DFT results

With HSE06, we obtain for HfSeH₂ (R3m) (under biaxial strain of -0.75% in the (0001) plane) a strain along the (0001) plane normal of 0.231 %.
Calculations on ScAuO₂ (P6₃/mmc) (under biaxial strain of +0.5% in the (0001) plane) with PBEsol yield a strain along the (0001) plane normal of -0.307 %.